| crystal | system | functional | remark | jump length across the barrier [Å] | maximum net host-atom displacement Δr_max for the jump [Å] | hopping barrier for that one jump from its shallower minimum, using coarser settings [eV] | diffusion barrier of that individual hop from its more stable site, with coarser settings [eV] |
|---|---|---|---|---|---|---|---|
| amorphous-phase GeS2 | one triplet O2 molecule, at the limiting aperture of a single model cell, centered 2.42 Å from the closest atom of the undeformed glass, with a nearest contact of 2.88 Å from diffusant O to network S | r2SCAN+rVV10 | a learned potential made the glass; the search can miss sites where the gas takes an electron or reacts; one of the path's saddles is unconfirmed, so the barrier may be too low | 4.9 | 0.6 | 0.07 | 0.47 |